Formula & Space group & System & Functional & Remark & Result \\
\hline
gas-phase reaction Hf(MeCp)2(CH3)2 + B(OH)(OSiH3)2 → Hf(OB(OSiH3)2)(MeCp)(CH3)2 + MeCpH & - & second reactant: a molecular model of boron's hydroxyl; surface modeled: silica; MeCpH: 1-methylcyclopentadiene & transition-state theory with Eckart tunneling on ωB97M-V//ωB97X-D3(BJ) & not checked against measurements; part of the path wasn't followed, so the barrier may be higher & log10 of the reaction probability per collision (100 °C, high-pressure limit) -17.4; log10 of the reaction probability per collision (200 °C, high-pressure limit) -15.3; log10 of the reaction probability per collision (300 °C, high-pressure limit) -13.8; log10 of the reaction probability per collision (400 °C, high-pressure limit) -12.8 \\
alpha-quartz SiO2 & P3221 & Zr on Si's site next to interstitial H, charge 0, spin 1/2, about C1 symmetry, nucleus: Zr with 4 O at 1.93 to 2.19 Å, part of the defect and with the most spin & r2SCAN on HSE06 geometries & not checked against measurements; this charge is never the stable one; the sign means little, as η is near 1 & quadrupole coupling eQVzz/h of ⁹¹Zr 45.7 MHz \\